Task: estimate the LC-ωPBE result for a Si dangling bond (backed by two Si and one Ge, a centre of the Pb family) near the interface of SiO2 on Si0.5Ge0.5(001) strained to the silicon lattice (0.9 Å into the Si0.5Ge0.5 from interface 1, total charge 0, reaction: Si• + HCl → Si-Cl + H) (remark: one path at one site in one model; the released atom ends up bonded, not free; the products have a lower arrangement; not checked against measurements).
Answer: energy of the final state relative to the neutral dangling bond alone and HCl in the gas 0.27 eV

Q: What does HSE06 give for Ge_2Si≡Ge• near SiO2 on relaxed Si0.25Ge0.75(001) (0.5 Å into the Si0.25Ge0.75 from interface 2, total charge 0, reaction: Ge• + HCl → Ge-Cl + H) (remark: one path at one site in one model; the released atom ends up bonded, not free; an end point may not be fully relaxed; not checked against measurements)?
A: The energy of the final state relative to the neutral dangling bond alone and HCl in the gas is 0.01 eV.